Formula  Space group  Theory  Result
orthorhombic Y₅In₂Si (yttrium indium silicide)  Pbam  r²SCAN  field gradient Vzz (In) 10.8 ×10²¹ V/m²; field gradient's asymmetry (In) 0.31; quadrupole coupling size (In) 202 MHz; highest NQR line (In) 33.4 MHz; field gradient Vzz (Si) 4.28 ×10²¹ V/m²; field gradient's asymmetry (Si) 0.46
monoclinic Sc-Ru-Al compound Sc₄RuAl  C2/c  r²SCAN  states at the Fermi level 0.95 per eV per atom
PtS2  Pbca  r²SCAN+rVV10 shifted to the HSE06 gap  refractive index at long wavelengths 2.94; electronic permittivity 8.64; refractive index at 589 nm 3.23; birefringence at long wavelengths 0.803; birefringence at 589 nm 1.009; onset of direct absorption at 1 per μm 2.70 eV
K2TiAt6  Fm-3m  r²SCAN+rVV10  electrons per atom (filled shells, K 3p) 6.0; band centre from the valence band top (filled shells, K 3p) -14.11 eV; electrons per atom (filled shells, Ti 3d) 2.6; band centre from the valence band top (filled shells, Ti 3d) -2.42 eV; electrons per atom (filled shells, At 6p) 5.4; band centre from the valence band top (filled shells, At 6p) -1.89 eV
monoclinic La-Au-Al compound La₃Au₂Al₄  C2/m  r²SCAN  reflectance (450 nm) 51 %; reflectance (550 nm) 55 %; reflectance (633 nm) 55 %; reflectance (650 nm) 55 %
triclinic CsCeSn₂Cl₈ (cesium cerium tin chloride)  P1̄  r²SCAN+U  volume 34.5 Å³ per atom
trigonal Rb₃Mn₂SnCl₉ (rubidium manganese tin chloride)  P3̄m1  r²SCAN+U+rVV10  distance to the next valence band of its spin 1.21 eV
tetragonal Rh₂TaGe (rhodium tantalum germanide)  I4/mmm  r²SCAN  states at the Fermi level per eV per atom of its element (Rh 4d) 0.54; states at the Fermi level per eV per atom of its element (Ta 5d) 0.62; states at the Fermi level per eV per atom of its element (Ge 4s) 0.041; states at the Fermi level per eV per atom of its element (Ge 4p) 0.23
monoclinic AuAlBr₅ (gold aluminum bromide)  C2/c  r²SCAN+rVV10  width of hyperbolic range 1.21 eV; mean interband ε2 from 800 to 2500 nm 0.53
monoclinic Ca₂CrZrO₆ (calcium chromium zirconium oxide)  P2₁/c  r²SCAN+U shifted to the HSE06 gap  refractive index at long wavelengths 2.20; electronic permittivity 4.85; refractive index at 589 nm 2.38; birefringence at long wavelengths 0.114; birefringence at 589 nm 0.199; onset of direct absorption at 1 per μm 2.55 eV
monoclinic CuNb₄Se₈ (copper niobium selenide)  C2/m  r²SCAN+rVV10  resistivity times mean free path along worst axis 173 ×10⁻¹⁶ Ω m²
monoclinic CaLa₂Se₄ (calcium lanthanum selenide)  P2/m  r²SCAN+rVV10  distance to the next valence band 0.06 eV